Calculated properties

According to r2SCAN+SOC, In3AuAs4 (space group I-42m) has a volume per atom of 27.4 A^3/atom.
At the HLE17 level, Al5N2P2As (space group R3m) (-2% uniaxial strain along [1-100]) shows a D(E) averaged from about 0.2 eV below to about 0.2 eV above EF of 0.023 states/eV per atom.
According to BEEF-vdW, Hf3Al2B4 (space group R32) (-0.8% uniaxial strain along [1-100]) has a D(E) averaged from about 0.2 eV below to about 0.2 eV above EF of 0.136 states/eV per atom, an energy difference ΔE with respect to the unstrained lattice of 0.709 meV atom⁻¹ and a uniaxial normal stress (compression negative) of -2.286 GPa.
According to mBEEF, CoAlSi (space group P2_1/m) has a D(E) averaged from about 0.2 eV below to about 0.2 eV above EF of 0.464 states/eV per atom.
At the RPA@r2SCAN level, VPd (space group Pmma) (remark: doubtful: it includes the strain energy of another functional's geometry) shows an E_f of -0.24 eV atom⁻¹.
At the r2SCAN level, NaLi5Br2I4 (space group Cmmm) (remark: doubtful: the cell and its end members may not have kept one structure) shows a ΔE_mix vs. I4/mmm Na3BrI2 and I4/mmm Li3BrI2 of 2.963 meV atom⁻¹.
According to MACE-MPA-0 (machine-learned potential), In4NAs3 (space group Amm2) (-2.25% biaxial strain in the (001) plane, other dimensions held) has an energy difference ΔE with respect to the unstrained lattice of 10.59 meV atom⁻¹ and a mean in-plane stress σ∥ (positive = tensile) of -3.114 GPa.
At the PET-OMat-S (machine-learned potential) level, ordered CuBS1.5Se0.5 (space group C2) (-1% biaxial strain in the (001) plane) shows an energy difference ΔE with respect to the unstrained lattice of 1.714 meV atom⁻¹ and a mean in-plane stress σ∥ (positive = tensile) of -1.898 GPa.
According to HSE06, CdZn2S3 (space group I-4m2) (+1.5% biaxial strain in the (001) plane) has a calculated energy gap of 2.78 eV.
According to r2SCAN, In3Ga2P4Sb (space group Cm) (+0.75% shear strain between [100] and [010]) (remark: without LO-TO splitting) has a highest Γ-point phonon frequency of 356 cm⁻¹.
At the optB88-vdW level, Zr4TiGa (space group P4/mmm) shows a D(E) averaged from about 0.2 eV below to about 0.2 eV above EF of 1.156 states/eV per atom.
According to r2SCAN, BaZn2Al3 (space group P6/mmm) has a mass density of 4.651 g/cm³, a mean nearest-neighbour distance of 2.815 angstrom, an a of 5.829 angstrom, a c of 4.235 angstrom and an average nearest-neighbor distance at the 6-coordinate Zn site of 2.705 angstrom.